First-principles data

| crystal | symmetry | functional | remark | result |
|---|---|---|---|---|
| SrLaCuTeS2 | No. 63 | r2SCAN+rVV10 | elastically unstable | elastic tensor component C44 -6.8 GPa; elastic tensor component C55 26.3 GPa; elastic tensor component C66 30.0 GPa |
| Sc5Cu4Al | P4/mmm | r2SCAN | - | elastic tensor component C11 133 GPa; elastic tensor component C12 69.5 GPa; elastic tensor component C13 75.0 GPa; elastic tensor component C33 126 GPa; elastic tensor component C44 60.7 GPa; elastic tensor component C66 58.6 GPa |
| CaAg2O4 | No. 88 | r2SCAN | - | elastic tensor component C16 17.6 GPa |
| SrZr(AsO4)2 | No. 12 | r2SCAN | - | elastic tensor component C44 54.4 GPa; elastic tensor component C55 37.3 GPa; elastic tensor component C66 29.5 GPa; elastic tensor component C15 -18.9 GPa; elastic tensor component C25 -19.2 GPa; elastic tensor component C35 -10.0 GPa |
| ordered Ta0.5Nb0.5Mo3 | No. 123 | r2SCAN | - | elastic tensor component C11 391 GPa; elastic tensor component C12 218 GPa; elastic tensor component C13 153 GPa; elastic tensor component C33 458 GPa; elastic tensor component C44 88.8 GPa; elastic tensor component C66 153 GPa |
| BaEr4Si5O17 | No. 11 | r2SCAN | - | elastic tensor component C46 19.1 GPa |
| Ti2In3 | P4/m | r2SCAN | - | elastic tensor component C16 -3.7 GPa |
| Pd5ZnAl6 | No. 10 | r2SCAN | - | elastic tensor component C46 0.2 GPa |
| ZnIn8Sn2 | C2/m | r2SCAN | elastically unstable | elastic tensor component C11 69.8 GPa; elastic tensor component C12 32.7 GPa; elastic tensor component C13 32.4 GPa; elastic tensor component C22 53.4 GPa; elastic tensor component C23 30.3 GPa; elastic tensor component C33 74.7 GPa |
| La3RhAl | No. 12 | r2SCAN | - | elastic tensor component C46 6.9 GPa |
| Ba3WO6 | R-3 | r2SCAN | - | elastic tensor component C15 6.4 GPa |
| Y4PtAuSe2 | P2/m | r2SCAN+rVV10 | - | elastic tensor component C44 44.7 GPa; elastic tensor component C55 44.1 GPa; elastic tensor component C66 40.2 GPa; elastic tensor component C15 -20.4 GPa; elastic tensor component C25 18.9 GPa; elastic tensor component C35 0.3 GPa |
| ordered LaIn0.25Al0.75 | No. 166 | r2SCAN | - | elastic tensor component C11 105 GPa; elastic tensor component C12 31.2 GPa; elastic tensor component C13 18.8 GPa; elastic tensor component C33 116 GPa; elastic tensor component C44 24.9 GPa; elastic tensor component C14 -16.8 GPa |
| SrAg2F8 | I-4 | r2SCAN | - | elastic tensor component C11 51.5 GPa; elastic tensor component C12 33.6 GPa; elastic tensor component C13 23.2 GPa; elastic tensor component C33 42.0 GPa; elastic tensor component C44 7.7 GPa; elastic tensor component C66 15.0 GPa |
| MoO2(TeO3) | No. 14 | r2SCAN+rVV10 | - | elastic tensor component C11 93.5 GPa; elastic tensor component C12 30.3 GPa; elastic tensor component C13 27.9 GPa; elastic tensor component C22 69.0 GPa; elastic tensor component C23 24.1 GPa; elastic tensor component C33 56.1 GPa |
| KSbO3 | No. 227 | r2SCAN | - | elastic tensor component C11 217 GPa; elastic tensor component C12 89.1 GPa; elastic tensor component C44 98.6 GPa |